Computed values

Crystal, Symmetry, Method, Wavelength (dip in reflectance) [nm], Reflectance (dip in reflectance) [%]
Chevrel phase LiMo6Se8, R-3, DFT (r2SCAN), 470, 35
Sr2PdPtSn4, Amm2, DFT (r2SCAN), 690, 44
La4AuAsSe2, P2/m, r²SCAN+rVV10, 590, 17
AlZr₅, P4/mmm, DFT (r2SCAN), 440, 51
DyIrIn, P-62m, DFT (r2SCAN), 540, 45
InRh₃Hf₂, P3̄m1, DFT (r2SCAN), 580, 36
B2 TmMg, Pm-3m, DFT (r2SCAN), 480, 51
InSc₂Y, P4/mmm, DFT (r2SCAN), 430, 36